First-principles data

1. 4H-SiC, complex of a sulfur substitutional on carbon and a sulfur substitutional on carbon, 4H polytype, charge +1, spin 1/2, on the hexagonal site of C and the quasi-cubic site of C, about Cs symmetry, nucleus: Si with 4 C at 1.88 to 1.89 Å, 2.73 Å from the atom with the most spin, mean of 2 alike: DD-PBE0 on HSE06 geometries (remark: the isotropic part lacks core polarization) isotropic ²⁹Si hyperfine coupling a -22.2 MHz, axial ²⁹Si hyperfine coupling b (A∥ = a + 2b) -1.40 MHz
2. c-Si, complex of indium on a lattice site and gold on a lattice site, charge +1, spin 1/2, about Cs symmetry, nucleus: Si with 3 Si at 2.34 to 2.35 Å and 1 Au at 2.40 Å, with the most spin: DD-PBE0 on HSE06 geometries (remark: the isotropic part lacks core polarization) isotropic ²⁹Si hyperfine coupling a -43.4 MHz, axial ²⁹Si hyperfine coupling b (A∥ = a + 2b) -23.8 MHz